Within hybrid DFT (HSE06), AlCu<sub>2</sub>InSe<sub>4</sub> in No. 39 is found to have a theoretical energy band gap of 0.7 eV.
SnZr<sub>2</sub> in No. 62 was studied in DFT-PBEsol, where its theoretical energy band gap equals 0.0 eV.
Within GW (G0W0@r²SCAN), I<sub>4</sub>Li<sub>2</sub>Mg in No. 74 is found to have a theoretical energy band gap of 4.3 eV.
Within hybrid DFT (HSE06), Ag<sub>2</sub>RaS<sub>4</sub>Si in No. 23 (at the lattice parameters of RaAg<sub>2</sub>SiSe<sub>4</sub>) is found to have a theoretical energy band gap of 2.0 eV.